Calculated properties

Formula, Case, Method, Remark, Shortest edge of the pseudocubic cell [Å], Middle edge of the pseudocubic cell [Å], Longest edge of the pseudocubic cell [Å]
polar orthorhombic (Pca21) HfO2 with Sc on 6.25% of the cation sites and compensating vacancies on 1.56% of the O sites, "clamped to the polar phase's (001) plane at -2% biaxial strain, in its own lowest orientation, one quasi-random Hf30Sc2O63 cell", DFT-LDA, not checked against measurements, 4.877, 5.071, 5.197
Si-doped monoclinic Hf0.75Zr0.25O2 (P21/c) with 6.25% of cation sites substituted, "stress-free, one quasi-random Hf23Zr7Si2O64 cell", r2SCAN meta-GGA, not checked against measurements, 5.114, 5.128, 5.353
antipolar orthorhombic (Pbca) HfO2 where Sr occupies 3.12% of the cation sites and the O sublattice has 1.56% compensating and 3.12% uncompensated vacancies, "stress-free, one quasi-random Hf31SrO61 cell", DFT (PBEsol), not checked against measurements, 4.999, 5.056, 5.231
m-ZrO2 (space group P21/c) with substitutional Y at 3.12% of cation sites and H at 1.56% of anion sites, "stress-free, one quasi-random Zr31YO63H cell", HSE06 hybrid DFT, not checked against measurements, 5.159, 5.199, 5.330
6.25 cat.% Al-doped tetragonal (P42/nmc) ZrO2 with charge-compensating vacancies on 1.56% of the oxygen sites and the dopants filling consecutive cation planes perpendicular to the c axis of the polar phase, "stress-free, Zr30Al2O63 cell", r2SCAN meta-GGA, not checked against measurements, 5.076, 5.078, 5.210
antipolar orthorhombic (Pbca) HfO2 with La on 12.5% of the cation sites and compensating vacancies on 3.12% of the O sites, "clamped to the polar phase's (111) plane at +2% biaxial strain, in its own lowest orientation, one quasi-random Hf28La4O62 cell", r2SCAN+rVV10, not checked against measurements, 5.108, 5.184, 5.303
"vacancy-compensated La-doped ZrO2 in the antipolar Pbca structure, 12.5% La on cation sites, 3.12% V_O on O sites", "clamped to the polar phase's (111) plane at 0% biaxial strain, in its own lowest orientation, one quasi-random Zr28La4O62 cell", r2SCAN meta-GGA, not checked against measurements, 5.153, 5.194, 5.278
monoclinic (P21/c) Hf0.5Zr0.5O2 with Ge on 6.25% of the cation sites and Ce on 6.25% of the cation sites, "stress-free, one quasi-random Hf14Zr14Ge2Ce2O64 cell", DFT (PBEsol), not checked against measurements, 5.126, 5.151, 5.354
antipolar orthorhombic ZrO2 (space group Pbca) in which niobium substitutes for 6.25% of the cations and nitrogen for 3.12% of the anions, "stress-free, one quasi-random Zr30Nb2O62N2 cell", DFT (PBEsol), not checked against measurements, 5.013, 5.065, 5.243
"Hf0.5Zr0.5O2:Sc (Pca2₁, 12.5% cation-site substitution, 3.12% of O sites vacant for charge balance)", "clamped to the polar phase's (111) plane at +2% biaxial strain, in its own lowest orientation, one quasi-random Hf14Zr14Sc4O62 cell", DFT-LDA, not checked against measurements; the best-oriented polar phase is strongly distorted, 5.043, 5.055, 5.170
"vacancy-compensated Lu-doped HfO2 in the antipolar Pbca structure, 6.25% Lu on cation sites, 1.56% V_O on O sites", "clamped to the polar phase's (001) plane at -2% biaxial strain, in its own lowest orientation, one quasi-random Hf30Lu2O63 cell", DFT (PBEsol), not checked against measurements, 4.928, 5.131, 5.237
antipolar orthorhombic (Pbca) ZrO2 with La on 6.25% of the cation sites and Ta on 6.25% of the cation sites, "clamped to the polar phase's (001) plane at -2% biaxial strain, in its own lowest orientation, one quasi-random Zr28La2Ta2O64 cell", r2SCAN+rVV10, not checked against measurements, 4.995, 5.185, 5.283
"vacancy-compensated Sr-doped ZrO2 in the antipolar Pbca structure, 6.25% Sr on cation sites, 3.12% V_O on O sites", "clamped to the polar phase's (001) plane at +2% biaxial strain, in its own lowest orientation, one quasi-random Zr30Sr2O62 cell", r2SCAN meta-GGA, not checked against measurements, 5.015, 5.180, 5.416
"Hf0.5Zr0.5O2:Y (Pca2₁, 12.5% cation-site substitution, 3.12% of O sites vacant for charge balance)", "clamped to the polar phase's (001) plane at 0% biaxial strain, in its own lowest orientation, one quasi-random Hf14Zr14Y4O62 cell", r2SCAN meta-GGA, not checked against measurements, 5.090, 5.141, 5.273
"HfO2 + 9.38 at.% Y + 9.38 at.% P (cation basis), orthorhombic Pbca, antipolar", "stress-free, one quasi-random Hf26Y3P3O64 cell", r2SCAN meta-GGA, not checked against measurements, 5.069, 5.124, 5.245
"ZrO2:(La,Nb) in the polar Pca2₁ phase, on 6.25% and 6.25% of cation sites respectively", "clamped to the polar phase's (001) plane at -2% biaxial strain, in its own lowest orientation, one quasi-random Zr28La2Nb2O64 cell", r2SCAN+rVV10, not checked against measurements, 4.995, 5.187, 5.314